* CeNaS<sub>2</sub> [R-3m, no. 166], on the lattice of NaCeSe2: DFT-PBEsol lowest optical phonon at the zone centre (negative if imaginary) 77.44 cm⁻¹
* PtIrSr<sub>2</sub>CN [F222, no. 22]: HISS volume 19.1 Å³ per atom
* RbMgInBr6 [P312]: DFT-PBEsol electron effective mass 0.56 electron masses
* In2Al4N5P [P3m1]: DFT (LDA) formation energy -0.90 eV per atom
* Ge3Sn6C [R3m], at 1.5 GPa: hybrid DFT (HSE06) volume 26.7 Å³ per atom
* CaCuGe [P-6m2]: DFT (LDA) (remark: doubtful) density of states within about 0.2 eV of the Fermi level 0.354 states/eV per atom, mean Fermi velocity 6.187 10⁵ m/s
* GaSc<sub>3</sub>N [P6<sub>3</sub>/mmc, no. 194]: r2SCAN+D3(BJ) density of states within about 0.2 eV of the Fermi level 0.868 states/eV per atom
* TiSi<sub>3</sub>C<sub>4</sub> [Amm2, no. 38], -1% biaxial strain in the (001) plane: WC theoretical band gap 1.35 eV
* GaB<sub>2</sub>P<sub>2</sub>Sb [P3m1, no. 156], at 20 GPa: hybrid DFT (HSE06) theoretical smallest direct gap 1.527 eV
* GaLiSeS [I2<sub>1</sub>2<sub>1</sub>2<sub>1</sub>, no. 24]: AM05 theoretical smallest direct gap 2.623 eV
* CdO<sub>2</sub> [Pa-3, no. 205], on the lattice of MgO2: DD-r2SCANH theoretical smallest direct gap 4.968 eV
* ordered VSeBr<sub>0.25</sub>Cl<sub>0.75</sub> [Cm, no. 8]: r2SCAN+D3(BJ) bulk modulus 32 GPa
* AlGaCaSe<sub>2</sub>S<sub>2</sub> [P2<sub>1</sub>, no. 4]: DFT (r2SCAN) longest distance from Ga to its first shell of neighbours 2.430 Å
* GaAl2As3 [Cmc21]: PET-MAD-S 1.6 (machine-learned potential) shear modulus (Hill average) 39.87 GPa, Young's modulus (Hill average) 100.0 GPa, Poisson's ratio (Hill average) 0.255, Vickers hardness (empirical estimate) 6.020 GPa, longitudinal speed of sound in a polycrystal 5.363 km/s, transverse speed of sound in a polycrystal 3.078 km/s
* MgGa2Ge [P4/mmm]: MS-B86bl (remark: doubtful) mean Fermi velocity 9.035 10⁵ m/s
* ZnTi<sub>3</sub> [Pm-3n, no. 223]: vdW-DF-C09 theoretical band gap 0.00 eV